Within r²SCAN, an O atom (bonded to 3 In and 1 Zn; 3.90 Å from the defect) at an O vacancy holding one H (charge +1; as H on metal; the missing O was bonded to 4 Zn; nearest metals Zn at 1.9 Å, Zn at 1.9 Å, Zn at 1.9 Å, Zn at 2.2 Å and Ga at 3.4 Å) in a-InGaZnO (In:Ga:Zn = 5:1:6) (remark: not checked against measurements; a learned potential made the glass; without the cell's charged background, about 0.2 eV higher per unit of positive charge; with the core hole its sign may differ) is found to have an initial-state O 1s binding-energy shift (relative to its element's mean in the defect-free film) of -0.37 eV and an initial-state O 1s binding-energy shift (relative to the same atom without the defect) of 0.01 eV.
Within r²SCAN, an O atom (bonded to 1 In, 1 Ga and 2 Zn; to 1 Ga and 2 Zn without the defect; 3.22 Å from the defect) at an O vacancy holding two H (charge +2; as one H on metal and a hydroxyl; the missing O was bonded to 2 In and 1 Ga; nearest metals Ga at 1.8 Å, In at 2.1 Å, In at 2.5 Å, Ga at 2.9 Å and Zn at 3.1 Å) in a-InGaZnO (In:Ga:Zn = 2:3:1) (remark: not checked against measurements; a learned potential made the glass; without the cell's charged background, about 0.2 eV higher per unit of positive charge; with the core hole its sign may differ) is found to have an initial-state O 1s binding-energy shift (relative to its element's mean in the defect-free film) of 0.33 eV and an initial-state O 1s binding-energy shift (relative to the same atom without the defect) of 0.97 eV.
Within r²SCAN, an O atom (bonded to 2 In and 2 Ga; 3.58 Å from the defect) at an O vacancy (charge +2; the missing O was bonded to 2 In and 1 Ga; nearest metals In at 1.9 Å, In at 2.3 Å, Ga at 2.6 Å, Ga at 3.1 Å and In at 3.2 Å) in amorphous In-Ga mixed oxide with a molar In-to-Ga ratio of 1:1 (remark: not checked against measurements; a learned potential made the glass; without the cell's charged background, about 0.2 eV higher per unit of positive charge; with the core hole its sign may differ) is found to have an initial-state O 1s binding-energy shift (relative to its element's mean in the defect-free film) of 0.12 eV and an initial-state O 1s binding-energy shift (relative to the same atom without the defect) of 0.06 eV.
An O vacancy holding one H (charge +1) in amorphous In-Ga oxide (In:Ga = 1:2) was studied in r²SCAN (remark: not checked against measurements; a learned potential made the glass; without the cell's charged background, about 0.2 eV higher per unit of positive charge; with the core hole its sign may differ; some sites aren't minima in HSE06; some sites include a lasting rearrangement of the glass), where its initial-state O 1s binding-energy shift (averaged over the O within 4 Å of the defect, relative to the same atoms without it, mean over 24 sites) equals 0.13 eV, its initial-state O 1s binding-energy shift (averaged over the O within 4 Å of the defect, relative to the same atoms without it, lowest of 24 sites) equals -0.08 eV and its initial-state O 1s binding-energy shift (averaged over the O within 4 Å of the defect, relative to the same atoms without it, highest of 24 sites) equals 0.29 eV.
An O atom (neighbours In at 2.05 Å (which has 4 O), In at 2.15 Å (5 O), In at 2.27 Å (5 O); 2.35 Å from the defect) at an O vacancy (charge +2; the missing O was bonded to 2 In and 2 Zn; nearest metals Zn at 2.2 Å, In at 2.5 Å, Zn at 2.6 Å, In at 2.6 Å and Zn at 3.3 Å) in amorphous In-Zn mixed oxide with a molar In-to-Zn ratio of 1:2 was studied in r²SCAN (remark: not checked against measurements; a learned potential made the glass; without the cell's charged background, about 0.2 eV higher per unit of positive charge; with the core hole its sign may differ), where its initial-state O 1s binding-energy shift (relative to its element's mean in the defect-free film) equals 0.19 eV and its initial-state O 1s binding-energy shift (relative to the same atom without the defect) equals 0.66 eV.
Within r²SCAN, an O atom (bonded to 2 Ga and 1 Zn; 3.83 Å from the defect) at interstitial H (charge -1; as H on metal; nearest metals Ga at 1.6 Å, Zn at 1.8 Å, Ga at 2.9 Å, Ga at 3.2 Å and Zn at 3.2 Å) in amorphous Ga-Zn mixed oxide with a molar Ga-to-Zn ratio of 2:1 (remark: not checked against measurements; a learned potential made the glass; usually not the lowest form at this charge; without the cell's charged background, about 0.2 eV higher per unit of positive charge; with the core hole its sign may differ) is found to have an initial-state O 1s binding-energy shift (relative to its element's mean in the defect-free film) of -0.25 eV and an initial-state O 1s binding-energy shift (relative to the same atom without the defect) of 0.00 eV.
Within r²SCAN, an O atom (bonded to 1 In and 3 Zn; 3.11 Å from the defect) at an O vacancy holding one H (charge -1; as H on metal; the missing O was bonded to 2 In and 2 Zn; nearest metals In at 2.0 Å, Zn at 2.0 Å, In at 2.1 Å, Zn at 2.3 Å and Ga at 3.4 Å) in amorphous In-Ga-Zn oxide (In:Ga:Zn = 2:1:2) (remark: not checked against measurements; a learned potential made the glass; it may ionize in a larger cell; metals trap two of the electrons, and in HSE06 such forms are almost never as stable as charge +1; without the cell's charged background, about 0.2 eV higher per unit of positive charge; with the core hole its sign may differ) is found to have an initial-state O 1s binding-energy shift (relative to its element's mean in the defect-free film) of 0.19 eV and an initial-state O 1s binding-energy shift (relative to the same atom without the defect) of -0.24 eV.
Within r²SCAN, an O atom (bonded to 1 In and 2 Ga; 3.64 Å from the defect) at interstitial H (charge -1; as a hydroxyl; nearest metals Ga at 2.4 Å, Ga at 2.4 Å, Ga at 2.5 Å, In at 2.6 Å and Ga at 2.8 Å) in a-InGaZnO (In:Ga:Zn = 1:4:1) (remark: not checked against measurements; a learned potential made the glass; metals trap two of the electrons, and in HSE06 such forms are almost never as stable as charge +1; includes a lasting rearrangement of the glass; without the cell's charged background, about 0.2 eV higher per unit of positive charge; with the core hole its sign may differ) is found to have an initial-state O 1s binding-energy shift (relative to its element's mean in the defect-free film) of 0.15 eV and an initial-state O 1s binding-energy shift (relative to the same atom without the defect) of -0.23 eV.
An O atom (bonded to 2 Ga and 1 Zn; 2.91 Å from the defect) at an O vacancy holding one H (charge +1; as H on metal; the missing O was bonded to 1 Ga and 3 Zn; nearest metals Zn at 2.0 Å, Zn at 2.0 Å, Ga at 2.1 Å, Zn at 2.1 Å and Ga at 3.2 Å) in amorphous Ga-Zn mixed oxide with a molar Ga-to-Zn ratio of 1:1 was studied in r²SCAN (remark: not checked against measurements; a learned potential made the glass; without the cell's charged background, about 0.2 eV higher per unit of positive charge; with the core hole its sign may differ), where its initial-state O 1s binding-energy shift (relative to its element's mean in the defect-free film) equals -0.40 eV and its initial-state O 1s binding-energy shift (relative to the same atom without the defect) equals 0.44 eV.
Within r²SCAN, an O atom (bonded to 2 In and 1 Zn; 2.90 Å from the defect) at an O vacancy (charge 0; the missing O was bonded to 2 In and 2 Zn; nearest metals In at 1.6 Å, Zn at 1.9 Å, In at 2.2 Å, Zn at 2.7 Å and In at 3.8 Å) in amorphous In-Zn mixed oxide with a molar In-to-Zn ratio of 5:1 (remark: not checked against measurements; a learned potential made the glass; it may ionize in a larger cell; with the core hole its sign may differ) is found to have an initial-state O 1s binding-energy shift (relative to its element's mean in the defect-free film) of -0.29 eV and an initial-state O 1s binding-energy shift (relative to the same atom without the defect) of 0.22 eV.
Within r²SCAN, an O atom (bonded to 3 In and 1 Zn; 2.61 Å from the defect) at interstitial H (charge -1; as H on metal; nearest metals Zn at 1.7 Å, Zn at 1.8 Å, Zn at 1.9 Å, Ga at 3.5 Å and In at 3.5 Å) in a-InGaZnO (In:Ga:Zn = 2:1:3) (remark: not checked against measurements; a learned potential made the glass; usually not the lowest form at this charge; includes a lasting rearrangement of the glass; without the cell's charged background, about 0.2 eV higher per unit of positive charge; with the core hole its sign may differ) is found to have an initial-state O 1s binding-energy shift (relative to its element's mean in the defect-free film) of -0.07 eV and an initial-state O 1s binding-energy shift (relative to the same atom without the defect) of 0.08 eV.
An O atom (bonded to 4 In; 2.77 Å from the defect) at an O vacancy holding one H (charge +1; as H on metal; the missing O was bonded to 3 In and 1 Ga; nearest metals In at 2.0 Å, In at 2.1 Å, Ga at 2.1 Å, In at 2.7 Å and Ga at 3.7 Å) in amorphous In-Ga mixed oxide with a molar In-to-Ga ratio of 3:1 was studied in r²SCAN (remark: not checked against measurements; a learned potential made the glass; without the cell's charged background, about 0.2 eV higher per unit of positive charge; with the core hole its sign may differ), where its initial-state O 1s binding-energy shift (relative to its element's mean in the defect-free film) equals 0.42 eV and its initial-state O 1s binding-energy shift (relative to the same atom without the defect) equals -0.08 eV.
Within r²SCAN, an O atom (bonded to 2 Ga and 1 Zn; 3.25 Å from the defect) at an O vacancy (charge +2; the missing O was bonded to 3 Ga; nearest metals Ga at 2.2 Å, Ga at 2.3 Å, Ga at 2.4 Å, Ga at 2.9 Å and Ga at 3.3 Å) in amorphous Ga-Zn mixed oxide with a molar Ga-to-Zn ratio of 5:1 (remark: not checked against measurements; a learned potential made the glass; without the cell's charged background, about 0.2 eV higher per unit of positive charge; with the core hole its sign may differ) is found to have an initial-state O 1s binding-energy shift (relative to its element's mean in the defect-free film) of -0.14 eV and an initial-state O 1s binding-energy shift (relative to the same atom without the defect) of 0.37 eV.
Within r²SCAN, an O atom (bonded to 3 Ga; 2.59 Å from the defect) at an O vacancy holding two H (charge +2; as one H on metal and a hydroxyl; the missing O was bonded to 3 Ga; nearest metals Ga at 1.9 Å, Ga at 2.3 Å, Ga at 2.5 Å, Ga at 2.7 Å and Ga at 2.9 Å) in amorphous Ga2O3 (remark: not checked against measurements; a learned potential made the glass; without the cell's charged background, about 0.2 eV higher per unit of positive charge; with the core hole its sign may differ) is found to have an initial-state O 1s binding-energy shift (relative to its element's mean in the defect-free film) of 0.80 eV and an initial-state O 1s binding-energy shift (relative to the same atom without the defect) of 0.50 eV.
Within r²SCAN, an O atom (bonded to 4 Zn; 2.80 Å from the defect) at an O vacancy holding two H (charge +2; as one H on metal and a hydroxyl; the missing O was bonded to 2 In and 2 Zn; nearest metals Zn at 1.9 Å, Zn at 1.9 Å, In at 2.6 Å, In at 2.9 Å and Zn at 3.3 Å) in amorphous In-Zn oxide (In:Zn = 1:5) (remark: not checked against measurements; a learned potential made the glass; without the cell's charged background, about 0.2 eV higher per unit of positive charge; with the core hole its sign may differ) is found to have an initial-state O 1s binding-energy shift (relative to its element's mean in the defect-free film) of -0.36 eV and an initial-state O 1s binding-energy shift (relative to the same atom without the defect) of -0.03 eV.
Within r²SCAN, an O atom (neighbours In at 2.05 Å (which has 5 O), In at 2.09 Å (6 O), In at 2.19 Å (6 O); 2.94 Å from the defect) at an O vacancy (charge 0; the missing O was bonded to 1 In, 2 Ga and 1 Zn; nearest metals Ga at 1.6 Å, Ga at 1.6 Å, In at 2.2 Å, Zn at 2.4 Å and In at 3.7 Å) in a-InGaZnO (In:Ga:Zn = 2:1:1) (remark: not checked against measurements; a learned potential made the glass; with the core hole its sign may differ) is found to have an initial-state O 1s binding-energy shift (relative to its element's mean in the defect-free film) of 0.17 eV and an initial-state O 1s binding-energy shift (relative to the same atom without the defect) of 0.26 eV.
Within r²SCAN, an O atom (bonded to 2 Ga and 1 Zn; 2.91 Å from the defect) at interstitial H (charge -1; as a hydroxyl; nearest metals Zn at 2.4 Å, Zn at 2.5 Å, Zn at 2.5 Å, Ga at 2.5 Å and Zn at 2.9 Å) in a-InGaZnO (In:Ga:Zn = 1:1:2) (remark: not checked against measurements; a learned potential made the glass; it may ionize in a larger cell; metals trap two of the electrons, and in HSE06 such forms are almost never as stable as charge +1; without the cell's charged background, about 0.2 eV higher per unit of positive charge; with the core hole its sign may differ) is found to have an initial-state O 1s binding-energy shift (relative to its element's mean in the defect-free film) of 0.36 eV and an initial-state O 1s binding-energy shift (relative to the same atom without the defect) of 0.04 eV.
An O atom (bonded to 3 In and 1 Ga; 2.39 Å from the defect) at an O vacancy (charge +2; the missing O was bonded to 2 In and 1 Ga; nearest metals Ga at 1.9 Å, In at 2.5 Å, In at 2.8 Å, In at 3.2 Å and In at 3.6 Å) in amorphous In-Ga oxide (In:Ga = 2:1) was studied in r²SCAN (remark: not checked against measurements; a learned potential made the glass; includes a lasting rearrangement of the glass; without the cell's charged background, about 0.2 eV higher per unit of positive charge; with the core hole its sign may differ), where its initial-state O 1s binding-energy shift (relative to its element's mean in the defect-free film) equals 0.48 eV and its initial-state O 1s binding-energy shift (relative to the same atom without the defect) equals 0.31 eV.
An O atom (bonded to 3 In and 1 Ga; 3.26 Å from the defect) at an O vacancy (charge 0; the missing O was bonded to 4 In; nearest metals In at 1.8 Å, In at 2.0 Å, In at 2.4 Å, In at 2.7 Å and In at 3.9 Å) in a-InGaZnO (In:Ga:Zn = 10:1:1) was studied in r²SCAN (remark: not checked against measurements; a learned potential made the glass; with the core hole its sign may differ), where its initial-state O 1s binding-energy shift (relative to its element's mean in the defect-free film) equals -0.20 eV and its initial-state O 1s binding-energy shift (relative to the same atom without the defect) equals -0.03 eV.
Within r²SCAN, an O atom (bonded to 2 Ga and 2 Zn; 2.98 Å from the defect) at an O vacancy holding one H (charge +1; as H on metal; the missing O was bonded to 2 Ga and 1 Zn; nearest metals Zn at 1.9 Å, Ga at 2.0 Å, Ga at 2.4 Å, Zn at 3.2 Å and Ga at 3.3 Å) in amorphous Ga-Zn mixed oxide with a molar Ga-to-Zn ratio of 1:2 (remark: not checked against measurements; a learned potential made the glass; without the cell's charged background, about 0.2 eV higher per unit of positive charge; with the core hole its sign may differ) is found to have an initial-state O 1s binding-energy shift (relative to its element's mean in the defect-free film) of 0.04 eV and an initial-state O 1s binding-energy shift (relative to the same atom without the defect) of 0.13 eV.
Within r²SCAN, an O atom (bonded to 1 In and 2 Ga; 2.78 Å from the defect) at an O vacancy holding two H (charge 0; as two H on metals; the missing O was bonded to 1 In, 1 Ga and 1 Zn; nearest metals Ga at 1.8 Å, Zn at 1.9 Å, In at 2.2 Å, Ga at 3.2 Å and Ga at 3.5 Å) in a-InGaZnO (In:Ga:Zn = 3:2:1) (remark: not checked against measurements; a learned potential made the glass; with the core hole its sign may differ) is found to have an initial-state O 1s binding-energy shift (relative to its element's mean in the defect-free film) of 0.28 eV and an initial-state O 1s binding-energy shift (relative to the same atom without the defect) of -0.24 eV.
Within r²SCAN, an O atom (bonded to 1 Ga and 2 Zn; 2.76 Å from the defect) at two interstitial H from a split H2 (charge 0; as one H on metal and a hydroxyl; the metals nearest to either H are Zn at 1.7 Å, Zn at 1.7 Å, Zn at 2.3 Å, Ga at 2.4 Å and Ga at 2.6 Å) in reduced-density amorphous InGaZnO4 (ρ = 5.53 g cm⁻³) (remark: not checked against measurements; a learned potential made the glass; with the core hole its sign may differ) is found to have an initial-state O 1s binding-energy shift (relative to its element's mean in the defect-free film) of -0.22 eV and an initial-state O 1s binding-energy shift (relative to the same atom without the defect) of -0.57 eV.
Within r²SCAN, an O atom (bonded to 1 In and 2 Ga; 2.91 Å from the defect) (the lower in shift of 2 such) at an O vacancy (charge +2; the missing O was bonded to 1 In and 2 Ga; nearest metals In at 1.9 Å, Ga at 2.0 Å, Ga at 2.6 Å, Ga at 2.7 Å and In at 3.3 Å) in amorphous In-Ga oxide (In:Ga = 1:5) (remark: not checked against measurements; a learned potential made the glass; includes a lasting rearrangement of the glass; without the cell's charged background, about 0.2 eV higher per unit of positive charge; with the core hole its sign may differ) is found to have an initial-state O 1s binding-energy shift (relative to its element's mean in the defect-free film) of 0.13 eV and an initial-state O 1s binding-energy shift (relative to the same atom without the defect) of 0.30 eV.
An O atom (bonded to 1 In, 1 Ga and 1 Zn; 3.25 Å from the defect) at an O vacancy (charge +2; the missing O was bonded to 2 Ga; nearest metals Ga at 1.6 Å, Ga at 2.7 Å, Zn at 2.8 Å, Ga at 3.1 Å and In at 3.5 Å) in a-InGaZnO (In:Ga:Zn = 1:3:2) was studied in r²SCAN (remark: not checked against measurements; a learned potential made the glass; includes a lasting rearrangement of the glass; without the cell's charged background, about 0.2 eV higher per unit of positive charge; with the core hole its sign may differ), where its initial-state O 1s binding-energy shift (relative to its element's mean in the defect-free film) equals -0.39 eV and its initial-state O 1s binding-energy shift (relative to the same atom without the defect) equals -0.33 eV.